Calculated properties

the aqueous cleavage of the Si-O bond of SiF3-OTi(OH)3 (a cluster model of a silicate of Ti) by HF, 3 further explicit waters, etchant at 1 mol/L, associative path; ωB97M-V/C-PCM//B3LYP-D4 (remark: this method missed its lab check; the change with temperature is unreliable; the metal has fewer neighbors than in many solids, so may react far more easily than its film; the metal may hold too few waters; forms with a further bridge, which can be much lower, were left out); log10 of the reaction rate per bond in 1/s from the Eyring equation at 80 °C with 1 M etchant: 4.4
Si–Si bond cleavage in the silicon cluster model SiH(SiH3)(OH)-SiH3 by HF2⁻ in the presence of NH4⁺ in aqueous solution, 3 further explicit waters, etchant at 1 mol/L, its parts already together, associative path; PBE0-D3(BJ)/SMD//B3LYP-D4 (remark: this method missed its lab check; the change with temperature is unreliable); common logarithm of the transition-state theory (TST) rate per bond per second with 1 molar pre-associated etchant at 80 °C: -0.8
Si-H bond cleavage in Si(SiH3)3-H (Si cluster model) by aqueous F⁻, 2 further explicit waters, etchant at 1 mol/L, associative path; r²SCAN-D4/SMD//B3LYP-D4 (remark: this method missed its lab check; the change with temperature is unreliable); log10 of the reaction rate per bond in 1/s from the Eyring equation at 80 °C with 1 M etchant: -2.0
wet-etch reaction in which aqueous F⁻ breaks the Si-Si bond of silicon modeled as a SiH2(SiH3)-SiH3 cluster, 6 further explicit waters, etchant at 1 mol/L, associative path; r²SCAN-D4/SMD//B3LYP-D4 (remark: this method missed its lab check; the change with temperature is unreliable); log10 of the reaction rate per bond in 1/s from the Eyring equation at 80 °C with 1 M etchant: -4.7